Simulation summary

When Pt$_3$PdFe$_4$ in P4mm is calculated with PET-OMat-S (machine-learned potential), the enthalpy of formation is -0.17 eV atom⁻¹.

When Ag$_3$TeO$_3$F$_3$ in R3 is calculated with PBEsol, the enthalpy of formation is -0.89 eV atom⁻¹.

We ran LDA on CrHg$_3$ in I4/mmm (remark: not the ground state) and found that its enthalpy of formation is 0.39 eV atom⁻¹.

We ran LDA on kotulskite (palladium monotelluride) in P6$_3$/mmc and found that its enthalpy of formation is -0.39 eV atom⁻¹. Measurements on PdTe (P63/mmc) find a formation enthalpy of -9 kcal/mol (298 K).

We ran RPA@r2SCAN on ZrNH in P4$_2$22 and found that its enthalpy of formation is -0.91 eV atom⁻¹.

We ran r²SCAN on AuCd$_2$InS$_4$ in I$\bar{4}$2m and found that its enthalpy of formation is -0.59 eV atom⁻¹.

We ran r²SCAN on Hg$_2$ZnTe$_3$ in P$\bar{3}$m1 and found that its enthalpy of formation is -0.10 eV atom⁻¹.

We ran SevenNet-l3i5 (machine-learned potential) on HfPdNi$_2$Si$_4$ in Pm and found that its enthalpy of formation is -0.55 eV atom⁻¹.

We ran HSE06 on Mg$_2$TeSO$_8$ in P$\bar{4}$m2 and found that its enthalpy of formation is -1.77 eV atom⁻¹.

When TiNb$_2$Si$_2$C$_5$ in P3m1 is calculated with PET-OMat-S (machine-learned potential), the enthalpy of formation is 0.04 eV atom⁻¹.

We ran r²SCAN on CrCoPt6 in P4mm and found that its enthalpy of formation is -0.23 eV atom⁻¹.

We ran SevenNet-0 (machine-learned potential) on InAl$_5$NAs$_5$ in P3m1 and found that its enthalpy of formation is -0.29 eV atom⁻¹.

When Hf$_2$Ni$_6$B in Fm$\bar{3}$m is calculated with PBEsol, the enthalpy of formation is -0.47 eV atom⁻¹.

When FeMn$_2$Ni in P2/m is calculated with RPA@PBEsol (remark: doubtful: it includes the strain energy of another functional's geometry), the enthalpy of formation is 0.06 eV atom⁻¹.

We ran MACE-MPA-0 (machine-learned potential) on In$_2$Hf$_2$O$_7$ in C2/m and found that its enthalpy of formation is -2.68 eV atom⁻¹.

When Fe$_3$Pt$_2$Pd$_3$ in P$\bar{4}$m2 is calculated with PBEsol, the enthalpy of formation is -0.10 eV atom⁻¹.

When Hf$_2$CN$_4$ in P$\bar{3}$m1 is calculated with PET-OMat-S+D3(BJ) (machine-learned potential), the enthalpy of formation is -1.28 eV atom⁻¹.

When Sc$_3$InGaN$_5$ in Imm2 is calculated with rSCAN (remark: doubtful: it includes the strain energy of another functional's geometry), the enthalpy of formation is -1.31 eV atom⁻¹.

When Rb$_3$ErV$_2$O$_8$ in P$\bar{3}$m1 is calculated with PBEsol (remark: not the ground state), the enthalpy of formation is -2.58 eV atom⁻¹.

When Sr$_3$Bi$_2$O$_4$Te$_2$ in R$\bar{3}$m is calculated with r2SCAN+D3(BJ) (remark: doubtful: it includes the strain energy of another functional's geometry), the enthalpy of formation is -1.82 eV atom⁻¹.

We ran LDA on In$_6$GaAs$_7$ in R3 and found that its enthalpy of formation is -0.24 eV atom⁻¹.

When Ta$_3$B$_4$ in Immm is calculated with SevenNet-0 (machine-learned potential), the enthalpy of formation is -0.80 eV atom⁻¹.

We ran r2SCAN+rVV10 on Nb$_3$VTe$_8$ in P$\bar{6}$m2 and found that its enthalpy of formation is -0.51 eV atom⁻¹.

We ran r²SCAN on ScMnCl$_5$ in C2/c and found that its enthalpy of formation is -2.03 eV atom⁻¹.

We ran HSE06 on CdZn2HgTe4 in I-4 and found that its enthalpy of formation is -0.52 eV atom⁻¹.

We ran MACE-MPA-0 (machine-learned potential) on Sc3PTe2 in C2/c and found that its enthalpy of formation is -1.29 eV atom⁻¹.

When Mo5Ru2 in C2/m is calculated with BEEF-vdW (remark: doubtful: it includes the strain energy of another functional's geometry), the enthalpy of formation is 0.20 eV atom⁻¹.

We ran rev-vdW-DF2 on Hf$_3$NbS$_8$ in R$\bar{3}$m and found that its enthalpy of formation is -1.55 eV atom⁻¹.

We ran r2SCAN+D3(BJ) on NbSSe in P3m1 and found that its enthalpy of formation is -1.12 eV atom⁻¹.

We ran BLYP on ZrNbNi$_2$Si$_4$ in P4mm (remark: doubtful: it includes the strain energy of another functional's geometry) and found that its enthalpy of formation is -0.38 eV atom⁻¹.

When YCuHf$_2$N$_4$ in Cmcm is calculated with PET-OMat-S (machine-learned potential), the enthalpy of formation is -1.40 eV atom⁻¹.

We ran LDA on InGa$_6$Sb$_7$ in R3 and found that its enthalpy of formation is -0.11 eV atom⁻¹.